Calculated properties

[RPBE] Y diffusing along the Rh(111)/TiN(111) CSL interface (Ti termination), lattices matched 16:13 by surface cells, in-plane rotation 13.9°, TiN lattice strained to fit by -0.4% and -0.4% (remark: the same calculation in r2SCAN missed its lab check; an idealized interface): energy of Y in the substitutional position above its ground-state configuration there = 0.00 eV, energy of the Y–vacancy complex on Rh sites above the most stable Y configuration there = 0.89 eV